Calculated properties

- low-density a-InGaZnO4 model with ρ = 5.53 g·cm⁻³, O atom (bonded to 1 In, 1 Ga and 2 Zn; to 1 In, 1 Ga and 1 Zn without the defect; 2.87 Å from the defect) at an O vacancy holding one H (charge -1; as H on metal; the missing O was bonded to 2 In, 1 Ga and 1 Zn; nearest metals Zn at 1.6 Å, In at 2.0 Å, In at 2.7 Å, Ga at 3.3 Å and Zn at 3.4 Å): r2SCAN meta-GGA (remark: not checked against measurements; a learned potential made the glass; metals trap two of the electrons, and in HSE06 such forms are almost never as stable as charge +1; includes a lasting rearrangement of the glass; without the cell's charged background, about 0.2 eV higher per unit of positive charge; with the core hole its sign may differ) O 1s binding energy shift in the initial-state approximation, relative to the O mean in the pristine film 0.13 eV, initial-state ΔBE(O 1s) vs. the same atom without the defect 0.34 eV